Computed values

1. Ta2Re7 in P-3m1: HSE06 calculated band gap E_g 0.00 eV
2. CrSe2, sheet: PBEsol (remark: not the ground state) net magnetization 0.71 μ_B/atom